Formula, Symmetry, Theory, Remark, Highest zone-center phonon [cm-1]
Ni₃Sc₂Y, "P4/mmm, No. 123", PBEsol, without LO-TO splitting, 271
Hf₃ZrC₂Sn₂, "P3m1, No. 156", PBEsol, without LO-TO splitting, 594
InZn₂AuLa, "I4̄m2, No. 119", SevenNet-l3i5 (machine-learned potential), without LO-TO splitting, 202
AuHf₄C₂P, "P6̄m2, No. 187", PBEsol, without LO-TO splitting, 540
Nb₃Hf₂C₂N₃, "C2/m, No. 12", PET-OMAD-S (machine-learned potential), without LO-TO splitting, 658
AlTlPo₂, "I4/mcm, No. 140", PBEsol, without LO-TO splitting, 293
Al₅Ni₂TaTi₂, "P4/mbm, No. 127", PET-OMat-S (machine-learned potential), without LO-TO splitting, 447
Ni2AgIn2, P3m1, PBEsol, without LO-TO splitting, 236
KNaCd2Sb2, P-3m1, PBEsol, without LO-TO splitting, 174
NiPd₂Pt₂Fe₄, "C2/m, No. 12", PET-OMat-S (machine-learned potential), without LO-TO splitting, 231
CoFe₂Mn₂, "R3m, No. 160", MEAM (force field), without LO-TO splitting, 268
PdRb₂Br₄Cl₂, "I4/mmm, No. 139", PET-OMAD-S (machine-learned potential), without LO-TO splitting, 333